Simulation summary

SiTe₂ [I2₁3] by r2SCAN+rVV10 → calculated density 3.77 g cm⁻³, decomposition energy (negative if stable) 56 meV/atom, E_coh 3.30 eV per atom [experiment: SiTe2 (phase not stated): density = 4.39 g/cm³]